Calculated properties

At the PBEsol level, perovskite SrTiO3 with 1 Na for Sr and 1 Nb for Ti in 8 formula units (one quasi-random cell, stress-free) (remark: not checked against measurements) shows an energy relative to 0.875 perovskite SrTiO3 + 0.125 perovskite NaNbO3 of 24.4 meV per formula unit.